Simulation summary

r2SCAN meta-GGA run on zinc-blende InP (F4̄3m, no. 216), complex formed by a P-on-In antisite and Sn on the In site, defect charge +1, Cs point symmetry finished: mean separation of the defect's phosphorus atom from 3 neighbouring phosphorus atoms in a cell of 64 lattice sites sampled at one k-point = 2.257 Å, net spin magnetic moment = 0 Bohr magnetons